First-principles data

[PBEsol] Al3CdGe2Y3 [No. 189]: phonon-limited resistivity at 300 K = 68 μΩ cm
[LDA] selenium dioxide [No. 46]: calculated band gap = 2.8 eV
[N12] AgO2Rb [No. 47] (remark: without LO-TO splitting): top optical phonon = 552 cm-1
[r2SCAN] AgAl2CuTe4 [No. 121]: bulk modulus = 53 GPa
[HSE06] Mo2TaW [No. 65]: lowest optical phonon at the zone centre (negative if imaginary) = 89.77 cm⁻¹
[HSE06] Al3AsP2 [No. 44], +0.5% (100) biaxial strain: calculated band gap = 2.1 eV
[LDA] K2AgRhF6 [Fm-3m] (remark: doubtful): mean electronic relative permittivity = 3.638, long-wavelength refractive index (mean over directions) = 1.907
[PBEsol] AuBa2 [No. 166]: density of states within about 0.2 eV of the Fermi level = 0.871 states/eV per atom, mean Fermi velocity = 4.011 10⁵ m/s, shear modulus (Hill average) = 5.88 GPa, Young's modulus (Hill average) = 15.21 GPa, elastic constant C11 = 26.22 GPa, elastic constant C12 = 11.26 GPa
[GW (G0W0 from HSE06)] Mg3STe3Zn [No. 160]: calculated smallest direct gap = 3.095 eV
[r2SCAN] AgAl4Cu [No. 166]: calculated band gap = 0.0 eV
[LDA] CuIn2Sn2 [No. 42]: density of states within about 0.4 eV of the Fermi level = 0.458 states/eV per atom
[r2SCAN] CdLaZn [No. 194]: density of states within about 0.4 eV of the Fermi level = 0.816 states/eV per atom, highest zone-centre vibration of the computed cell = 154.5 cm⁻¹
[HSE06] Br4CsK2Rb [No. 10]: mean electron mass = 0.39 m_e
[PBEsol] K2NaNbO4 [No. 82]: mean electron mass = 0.64 m_e
[r2SCAN] Cd2HgS4Zn [No. 25]: volume = 24 Å³/atom
[vdW-DF2] KS7Se [No. 8]: density of states within about 0.2 eV of the Fermi level = 0.412 states/eV per atom